First-principles data

Formula; Space group; Case; Functional; Remark; Result
cubic LiSc3O3; #221; -; DFT (r2SCAN); -; ΔE_f -2.66 eV per atom
orthorhombic Zn2WMo2O8; #36; -; r²SCAN with the gap of HSE06, with independent particles; -; "k (film, λ = 633 nm) 0.00; film refractive index at 633 nm 2.65"
orthorhombic DyNiSn; #62; -; DFT (r2SCAN); 4f levels left out; calculated band-gap energy 0.00 eV
rhombohedral KZn4As3; #166; -; r²SCAN+rVV10; -; ΔE_f -0.37 eV per atom
orthorhombic Fe2GeO5; #44; temperature: 300; r²SCAN+U; without scattering by spins; "r2SCAN+U Boltzmann-transport lattice thermal conductivity κ_l along the highest-κ direction at room temperature 30.58 W/(m·K); average lattice thermal conductivity of the isotopically pure crystal at room temperature (BTE, r2SCAN+U) 17.72 W/(m·K); a-axis lattice thermal conductivity κ_lat at room temperature (r2SCAN+U, phonon BTE) 30.58 W/(m·K); b-axis κ_L at room temperature from the phonon BTE with r2SCAN+U 10.55 W/(m·K); κ_ph ∥ c (300 K, BTE, r2SCAN with Hubbard U) 10.92 W/(m·K)"
tetragonal TaMo3; #129; -; DFT (r2SCAN); -; "rigidity modulus 120 GPa; modulus of elasticity in tension 311 GPa"
CoNiBe2; P4/mmm; -; DFT (r2SCAN); -; ρ_ph(300 K) along the best-conducting direction (r2SCAN) 5.78 uOhm cm
trigonal LiGaTi2O6; #162; -; DD-r²SCANH with spin-orbit coupling; -; calculated band-gap energy 4.20 eV
rhombohedral Ru4SnGe3; #146; -; DFT (r2SCAN); -; "rigidity modulus 85 GPa; modulus of elasticity in tension 220 GPa"
monoclinic Mg2IrTcO6; #14; -; DFT (r2SCAN); -; "crystal density 7.08 g/cm3; cohesive energy 5.28 eV per atom; DOS at the Fermi level 0.199 per eV per atom"
(001)-oriented monoclinic La4Al2O9 surface; #14; -; DFT (r2SCAN); -; surface energy per unit area 1.10 J/m²
cubic TaIrSi; #216; -; hybrid DFT (HSE06); -; calculated lowest direct bandgap 2.24 eV